{"formula": "NbAlSrO5", "sg": "#15", "case": "tin-on-niobium substitution (Sn_{Nb}), sublattice concentration 1/4", "xc": "DD-RSH-CAM", "total spin magnetic moment of the cell [μ_B]": 1}